Computed values

Task: estimate the hybrid DFT (HSE06) result for a F_{O} center in cubic Sc2O3 (net spin 1 μB at charge 0 and 0 μB at charge -1).
Answer: mass-weighted displacement ΔQ between charge states 0 and -1 1.84 amu^½ Å and largest single-atom relaxation between charge states 0 and -1 0.13 Å

Q: What does LC-ωPBE give for oxygen vacancy near the a-Al2O3/a-SiO2 interface (6.1 Å into the amorphous SiO2 from interface 1, total charge 0, reaction: among the atoms of Si-Si + a free H atom, a step that forms Si-H) (remark: one path at one site in one model; a more direct path may be much lower; not checked against measurements)?
A: The transition-state energy relative to the neutral site plus a free H atom is 0.11 eV.

Q: What does DFT (r2SCAN) give for a Ge dangling bond (backed by three Ge) near the interface of GeO2 on Ge(001) (1.5 Å into the Ge from interface 2, total charge 0, reaction: Ge• + HF → Ge-F + H) (remark: one path at one site in one model; the released atom ends up bonded, not free; only H's modes are counted; not checked against measurements)?
A: The ΔZPE of the forward barrier for H is -0.200 eV, the ZPE correction to the forward barrier (D) is -0.141 eV, the zero-point energy correction to the reverse barrier for hydrogen is -0.116 eV, the ZPVE correction to the reverse reaction barrier with D is -0.082 eV, the ZPE(final state) − ZPE(initial state), H isotope is -0.083 eV and the zero-point energy contribution to ΔE of reaction, with deuterium is -0.059 eV.

Q: What does DLPNO-CCSD(T)/CBS//B3LYP-D4 plus ωB97M-V/SMD solvation give for the aqueous cleavage of the Si-Si bond of SiF3-SiH2PH2 (a cluster model of phosphorus-doped silicon) by HF (3 further explicit waters, etchant at 1 mol/L, associative path) (remark: this method missed its lab check)?
A: The Gibbs free energy of the reactant complex relative to the separated reactants at 25 °C is 34.0 kJ mol⁻¹, the Gibbs energy of the first transition state relative to the separated reactants (Si-F forms, Si-O forms and H transfer, 25 °C) is 63.6 kJ/mol, the relative Gibbs energy of the intermediate adduct (25 °C, separated reactants taken as zero) is 49.5 kJ mol⁻¹, the Gibbs energy ΔG of the second TS (silicon–silicon bond cleavage and hydrogen transfer) relative to the separate reactants at 25 °C is 119.8 kJ mol⁻¹ and the ΔG of the product complex vs. separated reactants (25 °C) is -91.9 kJ mol⁻¹.

Task: estimate the r²SCAN+rVV10 result for the polar Pca2₁ phase of Hf0.5Zr0.5O2 with 6.25 cat.% Y and H on 3.12% of anion sites (stress-free, one quasi-random Hf15Zr15Y2O62H2 cell, uniform polarization reversal with the polar and spacer layers swapping roles) (remark: this method missed its lab check; another path to the same state is lower; real films switch at far lower fields).
Answer: homogeneous-switching coercive field from the path's steepest slope, forward 17.3 MV/cm and backward-switching intrinsic E_c, from the steepest gradient of the energy–polarization path 12.4 MV/cm

Q: What does PBEsol on HSE06 geometries give for the O_{i}–Zr_{La} center in hexagonal La2O3 [P-3m1] (charge +2, spin 1/2, about C1 symmetry, nucleus: O with 1 O at 1.33 Å, 1 Zr at 2.33 Å and 3 La at 2.57 to 2.97 Å, part of the defect and with the most spin)?
A: The isotropic hyperfine parameter a for ¹⁷O is -22.1 MHz, the anisotropic part b of the ¹⁷O hyperfine interaction (A∥ = a_iso + 2b) is -68.2 MHz and the atomic spin population (Voronoi partitioning) is 0.381 electrons.

Q: What does hybrid DFT (HSE06) give for interstitial Mn diffusion in c-BN (path: the lowest for long-range travel, charge +2) (remark: a change of spin could lower the barrier; not checked against measurements)?
A: The barrier height for migration is 2.77 eV.

Q: What does harmonic transition-state theory on optB88-vdW//rev-vdW-DF2 give for the reaction Rh(C2H4)2(Cp)* + O* → Rh(C2H4)2* + cyclo[CH(O)CHCHCHCH]* on Rh(111) precovered with 10.2 O per nm² (1.57 nm² cell) (remark: the same calculation in rev-vdW-DF2 missed its lab check on clean surfaces' barriers; includes a transfer of charge that depends on the cell, and is probably overstated; only an estimate, as no saddle converged; may be too fast, as any rise to the separated fragments isn't counted)?
A: The log10(k_f/s⁻¹) at 200 °C, per site at unit coverages is -1.4, the log10(k_f/s⁻¹) at 300 °C, per site at unit coverages is 1.2 and the log10(k_f/s⁻¹) at 400 °C, per site at unit coverages is 3.1.

Task: estimate the HSE06 on r²SCAN geometries result for an O atom (bonded to 1 In and 2 Ga; 3.89 Å from the defect) at interstitial H (charge +1; as a hydroxyl; nearest metals Ga at 2.4 Å, Ga at 2.6 Å, Ga at 2.7 Å, In at 2.8 Å and In at 2.9 Å) in amorphous In-Ga-O with In:Ga = 1:5 (remark: such values missed their lab check; a learned potential made the glass).
Answer: ¹⁷O quadrupole coupling C_Q (eQV_zz/h) 6.28 MHz

Task: estimate the DLPNO-CCSD(T)/CBS//B3LYP-D4 plus ωB97M-V/SMD solvation with no outer waters and a literature proton hydration energy result for the aqueous equilibrium [Y(NH2OH)(H2O)7]³⁺ ⇌ [Y(NH2O)(H2O)6]²⁺ + H2O + H⁺ (ligand, in any protonation state: hydroxylamine) (remark: the same calculation in ωB97M-V/SMD missed its lab check; the method's mean absolute error on like measurements is 4.4 log units).
Answer: pKa (25 °C) 5.0

Task: estimate the r²SCAN-D4/SMD//B3LYP-D4 result for the aqueous cleavage of the Y-O bond of YF2(H2O)-OY(OH)2(H2O) (a cluster model of Y2O3) by HF (3 further explicit waters, etchant at 1 mol/L, a path on which the metal first binds the new group) (remark: this method missed its lab check; the metal has fewer neighbors than in many solids, so may react far more easily than its film; the metal may hold too few waters; ωB97M-V's barriers on metals are below measured ones; forms with a further bridge, which can be much lower, were left out).
Answer: Gibbs free energy of activation ΔG‡ at 25 °C for the greatest climb from the reactants or any previously reached minimum 31.1 kJ mol⁻¹ and log10 of the reaction rate per bond in 1/s from the Eyring equation at 25 °C with 1 M etchant 7.4

Q: What does PW6B95-D3(BJ)//ωB97X-D3(BJ) give for the gas-phase ligand exchange SiBr4 + GeH4 → SiHBr3 + GeH3Br (remark: not checked against measurements)?
A: The ΔH‡ (298 K, singlet path, vs. separated reactants) is 177.0 kJ mol⁻¹.

Q: What does hybrid DFT (HSE06) give for C on Si's site near the interface of nitrided SiO2 on the polar faces of 4H-SiC (1.9 Å into the amorphous SiO2 from interface 2, the C face, (000-1), of 4H-SiC against nitrided SiO2, at a site bonded to 4 O) (remark: one site in one model; includes a wider rearrangement of the stack; its rebonding leaves an atom further out short of a bond; involves a charge that breaks a bond of the interface's own; not converged with the cell's size; this method missed its lab check)?
A: The effective Hubbard correlation energy U of the defect at charge 0 is 1.40 eV and the effective Hubbard correlation energy U of the defect at charge -1 is 0.27 eV.

Q: What does r²SCAN+rVV10 with HSE06 band edges give for an Ar_{i} center in GaSb-I (with the pure elements as reservoirs) (remark: an unsure finite-size correction; a lower state may be missing; not checked against measurements)?
A: The formation energy ΔE_f with the Fermi level at the center of the bandgap is 3.17 eV and the equilibrium charge state for a mid-gap Fermi level is 0.00 e.

Q: What does HSE06 on r²SCAN geometries give for Ge-site Pt impurity at the 30-degree Shockley partial dislocation in Ge [Fd-3m] (Burgers vector 1/6⟨112⟩, line along ⟨110⟩, glide plane (111), core structure: glide set, with its core atoms paired along the line, one defect per 16.1 Å of line) (remark: not checked against measurements; an electronic state is unsure)?
A: The most stable charge state at the dislocation core with the Fermi level at mid-gap is -1 e, the thermodynamically stable defect charge state in bulk, midgap Fermi level is 0.00 e, the ε(0/-1) − E_VBM,bulk at the core is 0.30 eV, the ε(-1/-2) − E_VBM,bulk at the core is 0.44 eV, the charge transition level ε(+1/0) in the bulk, relative to the VBM is 0.08 eV and the charge transition level ε(0/-1) in the bulk, relative to the VBM is 0.47 eV.

Q: What does DLPNO-CCSD(T)/CBS//B3LYP-D4 plus ωB97M-V/SMD solvation give for the aqueous cleavage of the Si-Sb bond of SiH2(OH)-SbH2 (a cluster model of antimony-doped silicon) by acid hydrolysis with H3O⁺ (3 further explicit waters, etchant at 1 mol/L, associative path) (remark: this method missed its lab check; probably too high, as the hydronium must stay beside the bond)?
A: The Gibbs free energy of activation ΔG‡ at 25 °C for the greatest climb from the reactants or any previously reached minimum is 114.2 kJ mol⁻¹ and the log10 of the reaction rate per bond in 1/s from the Eyring equation at 25 °C with 1 M etchant is -7.2.

Q: What does r²SCAN molecular dynamics give for one impact of a neutral 15 eV Ar atom on (2×1)-reconstructed silicon (100) surface with one hydrogen atom bonded to each dimer atom (incident along the normal, aimed at a point 0.1 Å from the middle of the widest gap between the top atoms, on a line that passes 1.91 Å from Si 1.2 Å below the top and 0.15 Å from Si 2.5 Å below the top, slab at 0 K) (remark: one trajectory, not a mean)?
A: The final kinetic energy E_k of the atoms left behind after a 554 fs simulation is 4.00 eV, the ΔPE at the last time step (554 fs) is 6.00 eV and the energy dissipated by the damping representing the surrounding solid by the end of the 554 fs run is 4.43 eV.

Task: estimate the HSE06-D3(BJ)//r²SCAN+rVV10 with a CCSD(T) cluster correction result for the etch step (*N)2(*NH)Si(CH3) + H2O(g) → (*N)2(*NH)Si(OH) + CH4(g) (H2O replacing CH3) on β-Si3N4(0001) with a mixed termination of 6.0 NH2 nm⁻² and 6.0 NH nm⁻² (1.50 nm² cell) (remark: not checked against measurements).
Answer: energy of adsorption before reaction (negative = favourable) -0.48 eV, E_rxn (non-interacting products minus non-interacting reactants) -1.56 eV, ΔE (separated reactants → adsorbed products) -1.72 eV and desorption energy of the gas-phase product 0.16 eV

Q: What does ωB97M-V//ωB97X-D3(BJ) give for the gas-phase abstraction Ru(Me-amd)2(CO)2 + CH3 → Ru(CH3NC(CH3)NCH2)(Me-amd)(CO)2 + CH4 (Me-amd: N,N'-dimethylacetamidinate) (remark: this method missed its lab check on transition metals' reaction enthalpies)?
A: The ΔH_r(T = 298 K) is -85.0 kJ mol⁻¹, the molar Gibbs energy change on reaction at 100 °C and a pressure of 1 bar is -79.6 kJ mol⁻¹, the molar Gibbs energy change on reaction at 200 °C and a pressure of 1 bar is -79.0 kJ mol⁻¹, the molar Gibbs energy change on reaction at 300 °C and a pressure of 1 bar is -78.5 kJ mol⁻¹ and the molar Gibbs energy change on reaction at 400 °C and a pressure of 1 bar is -78.1 kJ mol⁻¹.

Q: What does DFT (r2SCAN) give for N on O's site next to Ta on Hf's site in HfZrO4 [Pc] (polar orthorhombic phase, Hf and Zr in alternate (001) planes, charge +2, on the O site with 2 Hf at 2.04 to 2.13 Å and 1 Zr at 2.17 Å, atom: Ta with 6 O at 1.97 to 2.10 Å and 1 N at 2.13 Å, part of the defect)?
A: The QTAIM atomic charge of Ta in the ground state is 2.88 e.

Task: estimate the r²SCAN molecular dynamics result for the recoil ejection of Al from the surface of bare Al(100) (kick along the outward normal to the Al atom, which has 12 Al-Al bonds to the surface and lies 2.03 Å below the highest atom, 1.27 nm² cell at 0 K, one trajectory after a recoil of 12.36 eV).
Answer: Al restoring force (t = 51.96 fs) 1.16 eV/Å, Al restoring force (t = 60.12 fs) 1.18 eV/Å, Al restoring force (t = 70.64 fs) 1.09 eV/Å, Al restoring force (t = 80.14 fs) 1.00 eV/Å, Al restoring force (t = 92.55 fs) 0.87 eV/Å and Al restoring force (t = 106.24 fs) 0.71 eV/Å

Task: estimate the DFT (r2SCAN) result for a Se_{O} center in monoclinic Ga2O3 (on the O site with 3 Ga neighbours at a mean 1.91 Å, net spin 0 μB at charge +4 and 1 μB at charge +3, in a metastable form at charge +4) (remark: it has rearranged away from the named sites; one charge is never the lowest (negative U); an unsure charge correction; this method missed its lab check).
Answer: ε(4+/3+) − E_v 0.47 eV and E_c − ε(4+/3+) 2.55 eV

Task: estimate the rev-vdW-DF2 result for the band of the bend of OH bonded to Ga and In (the higher in wavenumber of 2 such; one mode per cell) at the reacting site before the step O-H* + Si2Cl6 → O-Si(SiCl3)Cl2* + HCl (SiCl3 = trichlorosilyl) on a-InGaZnO4 surface at a coverage of 6.9 OH/nm² (1.2 nm² cell) (remark: not checked against measurements; one small patch, and a learned potential made the glass).
Answer: IR band intensity per simulation cell (electric field along the surface normal) 5.7 km/mol

Task: estimate the PBEsol on HSE06 geometries result for B on Ga's site next to Ga on As's site in zinc-blende GaAs [F-43m] (charge +1, spin 1/2, about Cs symmetry, nucleus: As with 4 Ga at 2.44 to 2.47 Å, 4.04 Å from the atom with the most spin, mean of 2 alike) (remark: probably depends on the cell's size; the isotropic part lacks core polarization; in a test radical the isotropic part was over 25% off the all-electron value).
Answer: isotropic part of the ⁷⁵As hyperfine interaction 34.6 MHz and ⁷⁵As anisotropic hyperfine constant b (A∥ = a + 2b) 23.8 MHz

Q: What does rev-vdW-DF2 give for the band of the skeletal bend at CH bonded to two C and Hf (the 2nd highest in wavenumber of 3 such; one mode per cell) at the reacting site after the step O-H* + Hf(MeCp)2Me(OMe) → O-Hf(MeCp)Me(OMe)* + MeCpH on alpha-cristobalite SiO2 (101) surface carrying 4.9 × 10¹⁴ single silanols/cm² (1.6 nm² cell) (remark: such values missed their lab check in r2SCAN+rVV10; the product may have lower forms)?
A: The harmonic frequency ω is 605 1/cm.

Q: What does DFT (r2SCAN) give for La_Hf in the TiN(001)/a-HfO2/TiN(001) stack (5.4 Å from the electrode's outer plane at interface 1, in the amorphous HfO2, at a site bonded to 6 O, 8.6×10¹³ per cm²) (remark: one site in one model)?
A: The charge state q(E_F = E_F,electrode) is -1 e, the defect-to-electrode electron transfer (Bader charge analysis) is -0.43, the Bader charge of the La atom is 2.15 e and the minimum bond length at the La atom (La–O bond) is 2.300 Å.

Task: estimate the HSE06 on r²SCAN+rVV10 geometries result for a slab model of the orthorhombic Pbcn HfO2 (100) surface (free-standing, 6 cation layers) (indexed on a 4.9 × 5.7 × 5.2 Å cell, at -3% biaxial strain, bare) (remark: this method missed its lab check; it may have no barrier to the lower form; only metastable; the k-mesh can miss a band edge).
Answer: ionisation energy from the bulk band edge (face with the higher vacuum level) 9.05 eV and IE from the bulk valence band edge (lower-E_vac face) 8.81 eV

Q: What does rev-vdW-DF2//r²SCAN+rVV10 give for the reaction 1/2 O2(g) → O(surface) on O/Ag(111) with 1.2 O atoms nm⁻² adsorbed on the originally clean surface (0.86 nm² cell) (remark: r2SCAN+rVV10 missed its lab check)?
A: The mean energy of reaction for building up this coverage from zero is -0.51 eV.

Task: estimate the r²SCAN+rVV10//rev-vdW-DF2 result for the reaction Al(C2H5)3* → Al(C2H5)2* + C2H5* on Al/Cu-terminated η2-CuAl(001) (axes b < c < a) (remark: the same calculation in rev-vdW-DF2 missed its lab check; the saddle has no imaginary mode on a rigid slab).
Answer: transition-state energy relative to the adsorbed reactant 0.05 eV and saddle-point energy with respect to the gaseous reactant -1.69 eV

Q: What does PBEsol on r²SCAN geometries give for vacancy-assisted Bi migration in AlMo3 [Pm-3n] (on Mo's site, paired with a vacancy of Mo) (remark: not checked against measurements; an upper bound; activation energies built on it missed their lab check)?
A: The E_m (3D) is 4.41 eV and the highest transition-state energy among the impurity hops, referenced to the ground-state impurity–vacancy complex is 3.31 eV.

Task: estimate the PBEsol on HSE06 geometries result for a Mn_{Si} center in sinoite (Si2N2O) (charge -1, spin 2, about C1 symmetry, nucleus: Si with 1 O at 1.62 Å and 3 N at 1.68 to 1.74 Å, 3.01 Å from the atom with the most spin).
Answer: atomic spin population (Voronoi partitioning) 0.016 electrons

Task: estimate the r²SCAN+rVV10 result for Ba-doped antipolar orthorhombic Pbca Hf0.5Zr0.5O2 with 6.25% Ba on the cation sites and 3.12% charge-compensating O vacancies on the O sites (clamped to the polar phase's (111) plane at 0% biaxial strain, in its own lowest orientation, one quasi-random Hf15Zr15Ba2O62 cell) (remark: not checked against measurements).
Answer: minimum pseudocubic lattice parameter 5.012 Å, length of the middle pseudocubic axis 5.133 Å and maximum pseudocubic lattice parameter 5.295 Å